According to optB88-vdW, a (010) slab of Sn₂SrSe₃ (about 11 Å thick (on the ordered crystal's own axes), with S for the outermost Se) has an electron affinity (EA) of 3.40 eV.
According to HSE, a 2D sheet of rhombohedral GeI₂ (No. 166) (2 layers) has an electron affinity (EA) of 3.51 eV.